triclinic Fe$_2$Tl$_3$Br$_8$ (P1, triclinic) by r²SCAN+U+rVV10 -> closest Fe–Br contact distance 2.33 Å, closest Tl–Br contact distance 3.10 Å
Sr2Cu5Au12 (R-3m) by DFT-r2SCAN -> Cu–Cu nearest-neighbor distance 2.54 Å, closest Cu–Au contact distance 2.61 Å, closest Sr–Au contact distance 3.28 Å
orthorhombic SbOF$_3$ (Imma, orthorhombic) by r²SCAN+rVV10 -> closest Sb–F contact distance 1.88 Å, closest Sb–O contact distance 1.93 Å
orthorhombic Al$_5$Cu$_5$La$_2$ (Pmmm, orthorhombic) by DFT-r2SCAN -> Cu–Cu nearest-neighbor distance 2.56 Å, closest Cu–Al contact distance 2.57 Å, closest La–Cu contact distance 3.08 Å
monoclinic PbLi$_2$NaF$_8$ (P2/m, monoclinic) by DFT-r2SCAN -> closest Li–F contact distance 1.92 Å, F–F nearest-neighbor distance 2.03 Å, closest Pb–F contact distance 2.07 Å, closest Na–F contact distance 2.27 Å
orthorhombic MnSrBaSe$_3$ (Pnma, orthorhombic) by r²SCAN+rVV10 -> closest Mn–Se contact distance 2.49 Å, closest Sr–Se contact distance 3.19 Å, closest Ba–Se contact distance 3.22 Å
Ru$_2$Hg$_2$O$_7$ pyrochlore by DFT-r2SCAN -> closest Ru–O contact distance 1.93 Å, closest Hg–O contact distance 2.21 Å
triclinic Al$_3$Mn$_2$ (P$\bar{1}$, triclinic) by DFT-r2SCAN -> closest Mn–Al contact distance 2.59 Å, Al–Al nearest-neighbor distance 2.67 Å
monoclinic RuAgO$_4$F (C2/m, monoclinic) by DFT-r2SCAN -> closest Ru–O contact distance 1.69 Å, closest Ag–F contact distance 2.17 Å
hydrodresserite (BaAl$_2$(CO$_3$)$_2$(OH)$_4$·3H$_2$O) by r²SCAN+rVV10 -> closest H–O contact distance 0.97 Å, closest C–O contact distance 1.27 Å, closest Al–O contact distance 1.84 Å, closest Ba–O contact distance 2.72 Å
monoclinic C$_{10}$H$_8$N$_6$ (P2$_1$, monoclinic) by r²SCAN+rVV10 -> closest H–N contact distance 1.06 Å, closest C–H contact distance 1.08 Å, N–N nearest-neighbor distance 1.29 Å, closest C–N contact distance 1.32 Å, C–C nearest-neighbor distance 1.36 Å
triclinic Sm$_2$CuS$_2$O$_{14}$Te$_2$ (P$\bar{1}$, triclinic) by r²SCAN+U -> closest S–O contact distance 1.46 Å, closest Te–O contact distance 1.89 Å, closest Cu–O contact distance 1.95 Å, closest Sm–O contact distance 2.34 Å
tetragonal Zn$_3$CuRh$_4$ (I4/mmm, tetragonal) by DFT-r2SCAN -> closest Rh–Cu contact distance 2.57 Å, closest Rh–Zn contact distance 2.57 Å
rhombohedral Pb$_3$TeO$_6$ (R$\bar{3}$, rhombohedral) by DFT-r2SCAN -> closest Te–O contact distance 1.94 Å, closest Pb–O contact distance 2.33 Å
full-Heusler SnNi$_2$Lu by DFT-r2SCAN -> closest Lu–Ni contact distance 2.75 Å, closest Ni–Sn contact distance 2.75 Å
Cs2CoVSe4 (Fddd) by r²SCAN+rVV10 -> closest V–Se contact distance 2.31 Å, closest Co–Se contact distance 2.37 Å, closest Cs–Se contact distance 3.61 Å